First-principles data

At the PBEsol level, tetragonal LaGa₄ in I4/mmm shows a room-temperature resistivity of 23.6 uOhm cm.
At the PBEsol level, cubic LaSn₂ in Fd-3m (on the lattice of LaIn2) shows a room-temperature resistivity of 63.7 uOhm cm.
At the PBEsol level, tetragonal TaMoN in P4/nmm shows a room-temperature resistivity of 11.4 uOhm cm.
At the PBEsol level, trigonal LaLu₂NO₂ in P-3m1 shows a room-temperature resistivity of 13.1 uOhm cm.
According to PBEsol, hexagonal PtAg₅ in P-6m2 has a room-temperature resistivity of 2.7 uOhm cm.
At the r2SCAN level, trigonal Mg₂Y₃Al in P-3m1 (on the lattice of Mg2Y3In) shows a room-temperature resistivity of 40.3 uOhm cm.
At the PBEsol level, tetragonal ZrV₄Mo₃ in P4/mmm shows a room-temperature resistivity of 26.1 uOhm cm.
At the r2SCAN level, Zr4InN2S in P-6m2 shows a room-temperature resistivity of 33.3 uOhm cm.
According to r2SCAN, trigonal Ta₅MoCN₅ in P3m1 has a room-temperature resistivity of 53.9 uOhm cm.
According to r2SCAN, orthorhombic TaSiC₂ in Pmn2₁ has a room-temperature resistivity of 68.8 uOhm cm.
According to PBEsol, monoclinic Sc₄GaPS₂ in P2/m has a room-temperature resistivity of 28.6 uOhm cm.
According to r2SCAN, LaAuZn2 in R3m has a room-temperature resistivity of 87.3 uOhm cm.
Experiment gives unstrained Rh (Fm-3m) a resistivity of 4.55 μΩ cm (273 K). At the r2SCAN level, hexagonal Rh in P6₃/mmc (-2% biaxial strain in the (0001) plane) shows a room-temperature resistivity of 6.8 uOhm cm.
According to r2SCAN, tetragonal Sc₃Ru₂Si in P4/mmm has a room-temperature resistivity of 8.7 uOhm cm.
At the PBEsol level, orthorhombic ZnRuGa in Cmcm shows a room-temperature resistivity of 41.6 uOhm cm.
At the PBEsol level, hexagonal TiMoN₂ in P-6 shows a room-temperature resistivity of 29.9 uOhm cm.